Si(111), with one H on each top Si atom, after replacing 5.2 H per nm² by Cl, removal of one surface atom as SiCl(g), 1.15 nm² cell
functional: HSE06//r2SCAN+rVV10
remark: not checked against measurements; an upper bound
minimum removal energy over the sites sampled, any ligands coming from the surface: 6.16 eV

amorphous indium gallium zinc oxide with an atomic ratio of In:Ga:Zn = 5:1:6, O atom (bonded to 1 In, 1 Ga and 2 Zn; 2.64 Å from the defect) at an O vacancy holding one H (charge -1; as H on metal; the missing O was bonded to 1 In, 1 Ga and 2 Zn; nearest metals Zn at 1.9 Å, Ga at 1.9 Å, In at 2.2 Å, Zn at 2.3 Å and Zn at 3.4 Å)
functional: LAK on r2SCAN geometries
remark: such values missed their lab check; a learned potential made the glass; it may ionize in a larger cell; metals trap two of the electrons, and in HSE06 such forms are almost never as stable as charge +1
¹⁷O C_Q: -2.51 MHz

0.50 ML O/W(110) in the (2×1) phase (3-fold hollow sites), reaction SiMe3(NMe2) → SiMe3* + NMe2* (SiMe3(NMe2) = (dimethylamino)trimethylsilane), 1.13 nm² supercell
functional: optB88-vdW//r2SCAN+rVV10
remark: not checked against measurements
final-state energy with products adsorbed, relative to reactants at infinite separation: -1.40 eV

gas-phase reaction SiMe3(nBu) → SiHMe3 + C4H8, C4H8: 1-butene
functional: PBE0-D3(BJ)
remark: not checked against measurements
enthalpy of activation at 298 K (one step): 350.9 kJ mol⁻¹
ΔS^‡ for one step at 298 K, 1 bar: 4 J/(mol K)

bare rutile TiO2(110), ordered monolayer of the thiol C8H18S (R-SH → RS* + H*, R = octyl, H* on a surface anion), 3.49 molecules per nm², 2 per cell
functional: BEEF-vdW on rev-vdW-DF2 geometries
remark: not checked against measurements; sensitive to the slab's thickness; protons moved, so the layer isn't quite the equation's product
average reaction energy per adsorbate (uncoated surface and gas as reference, negative = favourable): -0.84 eV

adsorbed CH3C(CH2)OH on Ru(10-11)
functional: RPBE//rev-vdW-DF2
remark: the same calculation in rev-vdW-DF2 missed its lab check
E_ads (negative if bound): -0.50 eV
energy of formation from CH4(g), H2O(g) and H2(g): 3.22 eV

interstitial F in amorphous In-Zn oxide (In:Zn = 5:1), at a site where it rests at charge -1 as a fluoride ion, with F bonded to In at 2.14 Å, In at 2.21 Å, Fermi level at the conduction band minimum, against ½F2
functional: DD-PBE0
remark: a learned potential made the glass; not checked against measurements; one site in one model
E^f (q = -1): -3.11 eV

subsurface interstitial N under the ferromagnetic Co(0001) surface, 2.1 N atoms/nm², lowest-energy site within 2.15 Å below the surface
functional: BEEF-vdW on rescaled rev-vdW-DF2 geometries
remark: the same calculation in rev-vdW-DF2 missed its lab check on pure metals
solution energy of nitrogen with respect to gaseous NH3 less 3/2 H2 (exothermic negative): 1.74 eV
relative energy vs. surface N: 1.12 eV